Computed values

Pt2Fe4Ca (P4_2/mnm); r²SCAN; net magnetic moment 1.79 μB/atom
TaSc4N5 (Immm); r²SCAN; net magnetic moment 0.00 μB/atom
CoFeTaTiAs2 (Pmm2); r²SCAN; bulk modulus 193 GPa
Pt4Zr3 (R-3), (41-50) facet; r²SCAN (remark: perhaps lowered by a distortion); surface energy 1.75 J/m2